{"compound": "orthorhombic Hf4CO", "space_group": "#65", "method": "MACE-MPA-0 (machine-learned potential)", "total energy with respect to the I41md-ordered phase [meV/atom]": -7.281}
{"compound": "monoclinic GeSnC", "space_group": "#13", "method": "PET-OMat-S (machine-learned potential)", "total energy with respect to the I41md-ordered phase [meV/atom]": -75.08}
{"compound": "tetragonal IrAlO4", "space_group": "#113", "method": "vdW-DF", "remark": "doubtful: it includes the strain energy of another functional's geometry", "total energy with respect to the I41md-ordered phase [meV/atom]": 10.88}
{"compound": "tetragonal TiIrO4", "space_group": "#113", "method": "hybrid DFT (HSE06)", "remark": "doubtful: it includes the strain energy of another functional's geometry", "total energy with respect to the I41md-ordered phase [meV/atom]": -8.843}
{"compound": "orthorhombic ZrSnO4", "space_group": "#25", "method": "rigid-ion Morse (force field)", "total energy with respect to the I41md-ordered phase [meV/atom]": -0.635}
{"compound": "tetragonal MoGeO4", "space_group": "#113", "method": "DFT (PBEsol)", "remark": "doubtful", "total energy with respect to the I41md-ordered phase [meV/atom]": 0.932}
{"compound": "tetragonal WSiO4", "space_group": "#109", "system": "Imm2 site ordering", "method": "LAK", "remark": "doubtful: it includes the strain energy of another functional's geometry", "total energy with respect to the I41md-ordered phase [meV/atom]": -0.063}